First-principles data

* Cd3Bi4As2 (010) (space group P-1, no. 2): r²SCAN+rVV10 workfunction 4.2 eV
* PdBe7Sn8As16 (space group I-4, no. 82): r²SCANh average volume per atom 22 Å³/atom